According to PBEsol+D3(BJ), BeZn3Se4 [P-43m] (remark: doubtful: it includes the strain energy of another functional's geometry) has an energy of mixing ΔE_mix (reference states: ZnSe and BeSe, both in space group F-43m) of 5.292 meV/atom.